First-principles data

amorphous SiO2 with 4.1 OH per nm², reaction O-H* + MoO2Cl2 → O-MoO2Cl* + HCl at a full inhibitor layer of benzoic acid (bound by PhCOOH + OH* → C7H5O2* + H2O; 3.4 per nm²), less one molecule per cell,, 1.45 nm² cell by r²SCAN+rVV10 (remark: one patch of a glass that a learned potential made; the slab has a lower form) -> reacting H-Cl distance at the transition state 1.36 Å, reacting Mo-O distance at the transition state 2.04 Å, reacting O-H distance at the transition state 1.54 Å, reacting Mo-Cl distance at the transition state 2.70 Å